Simulation summary

When the removal of one surface atom as TiF4(g) on fluorinated TiO₂(110) (rutile, rearranged, with terminal F and μ-F) + 7.0 adsorbed HF per nm² (surface unit cell of 1.15 nm²) is calculated with HSE06//r2SCAN+rVV10 (remark: not checked against measurements; a rebuilt layer, which a real surface needn't reach; an upper bound; sensitive to the slab's thickness), the removal energy (at the easiest site found, with any ligands taken from the surface) is 0.84 eV.